Simulation summary

[r2SCAN+U] calcium chromium vanadium oxide Ca4CrV3O12 in R-3, #148: formation energy = -2.90 eV/atom